Simulation summary

Calculations on the (110) surface of Co2ZnGe (space group P4/mmm) (8.0 Å film) with HSE06 (remark: doubtful: it includes the strain energy of another functional's geometry) yield a surface energy of 1.46 J/m².

With r2SCAN, we obtain for Sc3Ag3Te4Se2 (space group C2/m) a transverse speed of sound in a polycrystal of 1.817 km/s and an elastic Debye temperature of 207.8 K.

Calculations on the neutral point defect As_Cl (site 3 of 3) in monoclinic Zn3AsCl3 (space group Pm, #6) (simulation box of 28 atoms) with vdW-DF-cx (remark: doubtful: the moment doesn't fit the electron count, so bands are partly filled on this k-mesh) yield a net spin moment of the cell of 1.631 μB and a largest spin moment on one atom of 0.907 μB.

Calculations on the (110) surface of Ti8AlSb2 (space group C2/m) (11.8 Å film) with HISS yield a density of states within about 0.2 eV of the Fermi level of 0.582 states/eV per atom.

Calculations on tetragonal BiLa2Te (space group I41/amd, #141) with optPBE-vdW yield an energy of formation of -1.38 eV per atom.

With PBEsol, we obtain for tetragonal NbTi8 (space group I4/mmm, #139) an energy of formation of 0.07 eV per atom.

Calculations on the neutral point defect V_Al (site 1 of 5) in monoclinic Al5NAs4 (space group Cm, #8) (30-atom supercell, referenced to the pure elements) with r2SCAN+D3(BJ)-ATM yield a defect formation energy of 4.12 eV.

With BEEF-vdW, we obtain for the point defect Cu_Ni in cubic NiV7 (space group Im-3m, #229) (1-in-4 replacement) a density of states within about 0.4 eV of the Fermi level of 1.462 states/eV per atom.

With GAM, we obtain for a neutral Tl vacancy in Lu5Tl3 (space group P63/mcm) (32-atom cell, Tl-rich) (remark: doubtful: it includes the strain energy of another functional's geometry) a defect formation energy of 1.83 eV.

With DD-r2SCANH, we obtain for N substituting for O (site 1 of 2) in Ni2InTaO6 (space group R3) (1 in 24) a computed widest gap near the Fermi level of 2.115 eV, a computed gap between filled and empty levels of 2.115 eV, a net spin moment of the cell of 1 μB and a largest spin moment on one atom of 1.725 μB.

Calculations on monoclinic CuIr2Sc3 (space group P2/m, #10) with SOGGA yield a computed band gap of 0.00 eV.

With PBEsol, we obtain for a neutral Ti-on-Ge antisite in TiIrGe (space group Pnma) (24-atom cell, from the pure elements) a defect formation energy of 1.09 eV.

With PBEsol, we obtain for the point defect Hg_Ag in cubic TiAg3NaTe4 (space group P-43m, #215) (1-in-12 replacement) a net spin moment of the cell of 1 μB and a largest spin moment on one atom of 0.362 μB.

Calculations on rhombohedral In4Ni2Mg (11-20) (space group R-3m, #166) (10.7 Å thick film) with WC yield a density of states within about 0.2 eV of the Fermi level of 0.520 states/eV per atom.

Calculations on the point defect Al_Nb in A15 PtNb3 (space group Pm-3n, #223) (1-in-24 replacement) with r2SCAN+D3(BJ)-ATM yield a substitution energy of -0.51 eV.

With PBEsol, we obtain for the point defect S_Se (site 1 of 2) in tetragonal ZnY4Se3 (space group I4/mmm, #139) (1-in-12 replacement) a density of states within about 0.4 eV of the Fermi level of 0.486 states/eV per atom.

With PET-MAD-S 1.6+D3(BJ) (machine-learned potential), we obtain for monoclinic Cd5S3Se2 (space group Cm, #8) a volume of 26.3 Å³ per atom.

With PBEsol, we obtain for monoclinic VTa4S8 (space group Cm, #8) (remark: doubtful: the cell and its end members may not have kept one structure) an energy of mixing from V5S8 and Ta5S8 in the C2/m structure of 10.78 meV/atom.

Calculations on a film, in (100) orientation, of TaHfSi (ca. 11 Å thick, in the ordered crystal's own setting, outermost Ta sites occupied by Zr) with PBEsol yield a density of states within about 0.2 eV of the Fermi level of 0.758 states/eV per atom.

Calculations on Ru substituting for Ta in double perovskite Sr2AlTaO6 (space group Fm-3m) (1 in 4) with HISS yield a computed gap between filled and empty levels of 3.678 eV, a net spin moment of the cell of 3 μB and a largest spin moment on one atom of 1.890 μB.

With PBEsol, we obtain for the neutral point defect V_Pt in tetragonal Ga3PtRu2 (space group P4/mmm, #123) (simulation box of 24 atoms) a density of states within about 0.4 eV of the Fermi level of 0.540 states/eV per atom.

Calculations on the (010) surface of In3Al2PSb4 (space group Cm) (8.8 Å film) with r2SCAN yield an ionization potential of 5.01 eV.

Calculations on Si substituting for In (site 1 of 7) in In7N3P3As (space group Cm) (7.14% Si) with OFR2 yield a density of states within about 0.4 eV of the Fermi level of 0.114 states/eV per atom.

With HSE06, we obtain for Sr3AlO (space group Pm-3m) a volume of 27.6 Å³ per atom.

With r2SCAN, we obtain for the neutral point defect O_i in monoclinic Pt8Y2P (space group Cm, #8) (simulation box of 33 atoms) a density of states within about 0.4 eV of the Fermi level of 0.405 states/eV per atom.

With PBE0, we obtain for the neutral point defect V_S in hexagonal BaHSI (space group P63mc, #186) (simulation box of 32 atoms) a computed widest gap near the Fermi level of 5.188 eV and a computed gap between filled and empty levels of 5.188 eV.

Calculations on the (100) surface of KAuTe2 (space group P4/mbm) (12.1 Å film) with PBEsol yield an electron affinity of 4.17 eV.

With HSE06, we obtain for a neutral O vacancy (site 1 of 7) in Mg3CdZn3O7 (space group Cm) (28-atom cell, from the pure elements) (remark: doubtful: it includes the strain energy of another functional's geometry) a defect formation energy of 3.43 eV.

Calculations on the neutral point defect V_P (next to 3 B) in monoclinic InB4P5 (space group Cm, #8) (30-atom supercell, referenced to the pure elements) with PET-OMat-S (machine-learned potential) yield a defect formation energy of 1.75 eV.

With r2SCAN, we obtain for a neutral Sc-on-Au antisite (8-fold site) in Sc4Au3In (space group R-3m) (32-atom cell) a mean outward shift of the defect site's first shell of neighbours of 0.159 Å and a largest shift of a host atom of 0.427 Å.

Calculations on tetragonal AlIn2PAs2 (100) (space group I-4m2, #119) (6.2 Å thick film) with r2SCAN yield a computed band gap of 0.71 eV.

With r2SCAN, we obtain for wolframite-type magnesium molybdate a lattice constant a of 4.690 Å, a lattice constant b of 5.700 Å, a lattice constant c of 4.885 Å and a β of the conventional cell of 90.03 °.